First-principles data

[r²SCANh] La7Ti8VSb8O48 (P312): volume per atom = 13.0 Å3/atom